Calculated properties

Within r2SCAN+rVV10, a surface Cu atom (bonded to 9 Cu, and to Mo of the adsorbate; level with the adsorbate-free surface's top heavy atom) beside the adsorbed product of the step MoCl4* → MoCl3* + Cl* (earlier: MoCl5 dissociates at its bond to Cl) on Cu(111) (clean surface) (coverage 1.14 per nm²) (remark: the product may have lower forms) is found to have a length of the shortest copper–copper bond of 2.47 Å, a maximum Cu–Cu bond length of 2.53 Å and a Cu–Mo(ads) bond length of 2.97 Å.